Computed values

GdSb12As11Te36 in Cm
functional: r2SCAN+rVV10
theoretical density: 6.17 g/cm^3
formation energy with respect to competing phases: 27 meV atom⁻¹
cohesive energy: 2.81 eV/atom

In4Nb3O6 in P21/m
functional: r2SCAN+rVV10
theoretical density: 7.18 g/cm^3
formation energy with respect to competing phases: 148 meV atom⁻¹
cohesive energy: 5.51 eV/atom
density of states at the Fermi energy: 0.24 per eV per atom

IrOsVMg in Pmma
functional: DFT-r2SCAN
theoretical density: 13.43 g/cm^3
formation energy with respect to competing phases: -4 meV atom⁻¹
cohesive energy: 5.81 eV/atom
density of states at the Fermi energy: 0.19 per eV per atom

Mg6Y6N4Se7Br2F2 in C2/m
functional: DFT-r2SCAN
theoretical density: 4.67 g/cm^3
formation energy with respect to competing phases: 54 meV atom⁻¹
cohesive energy: 4.82 eV/atom